Simulation summary

According to transition-state theory on optB88-vdW//r²SCAN+rVV10, (dimethylamino)trimethylsilane adsorbed on TiN(111) surface with 1 ML of NH at the lattice positions of the next N layer (in-plane cell area 0.93 nm², pressure of the gas 10 Pa) (remark: not checked against measurements) has a log10 of the equilibrium fractional coverage by the intact molecule, ignoring reactions (250 °C) of -6.8. According to transition-state theory on r²SCAN+rVV10, MoCl5 adsorbed on a full inhibitor layer of p-toluidine (bound by toluidine → C7H8N* + ½ H2; 2.0 per nm²), less one molecule per cell, on pristine W(110) (in-plane cell area 1.48 nm², pressure of the gas 10 Pa) (remark: not checked against measurements; with estimated vibrations) has a log10 of the equilibrium fractional coverage by the intact molecule, ignoring reactions (400 °C) of 0.0. According to transition-state theory on rev-vdW-DF2//r²SCAN+rVV10, tris(acetylacetonato)ruthenium adsorbed on a-TiO2 (4.1 OH/nm²) (in-plane cell area 1.46 nm², pressure of the gas 10 Pa) (remark: not checked against measurements; a lower, reacted state exists; one patch of a glass that a learned potential made) has a log10 of the equilibrium fractional coverage by the intact molecule, ignoring reactions (250 °C) of -5.6. At the transition-state theory on r²SCAN+rVV10 level, MoCl5 adsorbed on a full inhibitor layer of trimethoxy(propyl)silane (bound by Si(nPr)(OMe)3 + H* → SiC5H13O2* + CH4O; 2.8 per nm²), less one molecule per cell, on amorphous SiO2 with 4.1 OH per nm² (1.45 nm² cell, gas at 10 Pa) (remark: not checked against measurements; one patch of a glass that a learned potential made; the slab has a lower form; with estimated vibrations) shows a log10 of the equilibrium fractional coverage by the intact molecule, ignoring reactions (400 °C) of -5.6.